DFT results

Q: What does HSE03 give for a nanosheet of PtNb2S6?
A: The DOS within ~0.4 eV of EF is 0.091 states/eV per atom.

Task: estimate the MS1 result for the point defect Sn_Al (next to 8 Al and 4 W) in W2RuAl5 (P4/mmm) (on 1 of 20 sublattice sites).
Answer: DOS within ~0.4 eV of EF 0.596 states/eV per atom

Task: estimate the r2SCAN+rVV10 result for B2 IrAl (Pm-3m).
Answer: DOS within ~0.4 eV of EF 0.317 states/eV per atom

Q: What does AM05 give for Ba2Zn2GeSn (P-6m2)?
A: The DOS within ~0.4 eV of EF is 0.399 states/eV per atom.

Task: estimate the HSE06 result for the neutral point defect Hf_Ta in Hf3Ta2C5 (C2/m) (supercell of 30 atoms).
Answer: DOS within ~0.4 eV of EF 0.194 states/eV per atom

Task: estimate the LDA result for Ti substituting for Zr in ZrFe2 (I41/amd) (under -1.5% of biaxial strain in the (001) plane, 1 in 8) (remark: doubtful).
Answer: DOS within ~0.4 eV of EF 0.921 states/eV per atom, spin polarization ratio near the Fermi energy -15.74 %, total spin magnetic moment of the cell 24.63 μB and highest spin moment of any atom 1.855 μB

Q: What does PBEsol give for SrCuAs (P63/mmc)?
A: The DOS within ~0.4 eV of EF is 0.172 states/eV per atom.

Task: estimate the rev-vdW-DF2 result for the point defect Zr_Hf in HfTi5AlC3 (R3m) (on 1 of 4 sublattice sites).
Answer: DOS within ~0.4 eV of EF 0.523 states/eV per atom